Simulation summary

Compound  Space group  Case  Method  Remark  Result
Bi$_{2}$In$_{5}$YO$_{14}$  No. 12  -  r2SCAN  -  highest Γ-point phonon frequency of the simulation cell 737.6 cm-1
Be$_{4}$SO$_{7}$  No. 216  -  r2SCAN  doubtful: two programs disagree under PBEsol  calculated energy gap 1.37 eV
CuSiAsS  No. 160  -  PBEsol  -  elastic tensor component C$_{44}$ 36.11 GPa; ν$_{H}$ 0.289; longitudinal sound velocity v$_{l}$ (polycrystalline) 5.701 km s⁻¹; v$_{t}$ (polycrystal) 3.107 km s⁻¹; Debye characteristic temperature from elastic data 388.6 K
MoRh2Al  P4/mmm  -  PET-MAD-S 1.6 (machine-learned potential)  -  Hill shear modulus 112.3 GPa; modulus of elasticity (Hill average) 285.1 GPa; elastic tensor component C$_{11}$ 378.9 GPa; elastic tensor component C$_{12}$ 94.71 GPa; elastic tensor component C$_{13}$ 153.8 GPa; elastic tensor component C$_{33}$ 294.7 GPa
ordered Sr$_{2}$Sb$_{0.25}$As$_{0.75}$  No. 38  -  MACE-MPA-0 (machine-learned potential)  -  v$_{t}$ (polycrystal) 2.082 km s⁻¹; Debye characteristic temperature from elastic data 211.1 K
InCu3O2  P2  -  r2SCAN  -  atomic volume 15.4 Å³ per atom
Hf$_{2}$Si  No. 140  +1% uniaxial deformation along [110]  TM  -  near-Fermi-level density of states (DOS, window half-width ≈ 0.2 eV) 0.380 states/eV per atom; E$_{strain}$ 1.359 meV/atom; uniaxial stress (+ tensile, − compressive) 2.476 GPa
Al$_{2}$InP$_{2}$Sb  No. 44  -  r2SCAN  without LO-TO splitting  maximum zone-center phonon frequency (no LO-TO splitting) 428 cm-1
InCdLi$_{2}$  No. 216  cell parameters taken from Li$_{2}$IrIn  AM05  -  near-Fermi-level density of states (DOS, window half-width ≈ 0.2 eV) 0.210 states/eV per atom; mean magnitude of the group velocity on the Fermi surface 12.20 10⁵ m/s
SnAg$_{5}$  No. 155  +1.2% equibiaxial strain in (10$\bar{1}$0)  HSE12s  -  calculated energy gap 0.00 eV
MoCaSr$_{2}$O$_{6}$  No. 12  -  HSE06  without LO-TO splitting  maximum zone-center phonon frequency (no LO-TO splitting) 818 cm-1
Mo$_{2}$Ti$_{2}$C$_{3}$  No. 12  -  optB86b-vdW  -  calculated energy gap 0.00 eV
MnGe  No. 191  -  r2SCAN  -  lowest Γ-point phonon frequency excluding acoustic modes (imaginary reported as negative) 142.7 cm-1
ZrTaN$_{2}$  No. 26  -  PET-OMAD-S (machine-learned potential)  without LO-TO splitting  maximum zone-center phonon frequency (no LO-TO splitting) 594 cm-1
Ir$_{2}$BaAs$_{2}$  No. 139  -  WC  -  near-Fermi-level density of states (DOS, window half-width ≈ 0.4 eV) 0.492 states/eV per atom
RuNb$_{2}$  No. 139  -  LDA  -  incompressibility 243 GPa
TiNbGeSi$_{3}$  No. 5  -  PBEsol  -  longitudinal sound velocity v$_{l}$ (polycrystalline) 7.613 km s⁻¹; v$_{t}$ (polycrystal) 4.692 km s⁻¹; Debye characteristic temperature from elastic data 632.3 K
half-Heusler BiRhZr  -  -  TPSSh  -  calculated energy gap 1.37 eV
TaZrK$_{2}$O$_{6}$  No. 225  -  PBEsol  -  lowest Γ-point phonon frequency excluding acoustic modes (imaginary reported as negative) 141.1 cm-1
SnGeSi$_{4}$  No. 119  -  GAM  -  effective mass of electrons 0.30 m_0
Sc$_{2}$GeSe  No. 166  [0001], [1$\bar{1}$00] shear strain component = +1.12%  LDA  -  lowest Γ-point phonon frequency excluding acoustic modes (imaginary reported as negative) 160.2 cm-1
stannite SnCdCu$_{2}$Te$_{4}$  -  -  r2SCAN  -  formation energy from the elements -0.27 eV atom⁻¹
Cu$_{2}$IrFe  No. 99  -  LDA  not the ground state  total magnetic moment per atom 0.52 μB/atom
In2Al3AsSb4  R3m  -  r2SCAN  doubtful: the gap is so narrow that the bands may be inverted  orientationally averaged effective hole mass (harmonic average) 0.121 m_0